## bare Ru(0001), tetrakis(ethylmethylamido)hafnium adsorbed on a full inhibitor layer of aniline (bound by aniline → C6H6N* + ½ H2; 1.9 per nm²), 1.57 nm² cell, gas at 10 Pa
transition-state theory on rev-vdW-DF2//r2SCAN+rVV10 results
remark: not checked against measurements; with estimated vibrations
log10 of the equilibrium fractional coverage by the intact molecule, ignoring reactions (250 °C): -7.8

## amorphous SiO2 with 4.1 OH per nm², 1-hexene adsorbed, 1.45 nm² cell, gas at 10 Pa
transition-state theory on rev-vdW-DF2//r2SCAN+rVV10 results
remark: not checked against measurements; one patch of a glass that a learned potential made; the slab has a lower form
log10 of the equilibrium fractional coverage by the intact molecule, ignoring reactions (250 °C): -7.6

## amorphous Si3N4 with 4.3 NH2 and 4.3 NH per nm², tricarbonyl(trimethylenemethane)ruthenium adsorbed on a full inhibitor layer of HCOOH (bound by HCOOH + NH2* → CHO2* + NH3; 4.3 per nm²), less one molecule per cell,, 1.16 nm² cell, gas at 10 Pa
transition-state theory on HSE06-D3(BJ)//r2SCAN+rVV10 results
remark: not checked against measurements; one patch of a glass that a learned potential made; the slab has a lower form; with estimated vibrations
log10 of the equilibrium fractional coverage by the intact molecule, ignoring reactions (250 °C): -8.1

## a-Al2O3 (7.2 OH/nm²), tetrakis(dimethylamido)molybdenum adsorbed, 1.11 nm² surface unit cell, gas-phase pressure of 10 Pa
transition-state theory on r2SCAN+rVV10 results
remark: not checked against measurements; a lower, reacted state exists; a structure isn't fully relaxed; one patch of a glass that a learned potential made; the slab has a lower form
log10 of the equilibrium fractional coverage by the intact molecule, ignoring reactions (250 °C): -5.0